Simulation summary

Task: estimate the transition-state theory on rev-vdW-DF2//r²SCAN+rVV10 result for the reaction C7H18NSi* + H2 → SiMe3(NEt2) + H* at a full inhibitor layer of (diethylamino)trimethylsilane (bound by SiMe3(NEt2) → SiC7H18N* + ½ H2; 1.9 per nm²) on clean ruthenium (0001) surface (A = 1.57 nm², P = 10 Pa) (remark: r2SCAN+rVV10 missed its lab check on layers' densities and losses; includes a rearrangement of the surface; other bonds change too; the adsorbed molecule has a nearly broken bond; the loss may only thin the layer; the saddle covers only part of the step).
Answer: log10 of net reaction events per site per second at 150 °C, disregarding competing reactions 2.3, log10 of net reaction events per site per second at 250 °C, disregarding competing reactions 2.6, log10 of net reaction events per site per second at 350 °C, disregarding competing reactions 2.7 and log10 of net reaction events per site per second at 450 °C, disregarding competing reactions 2.8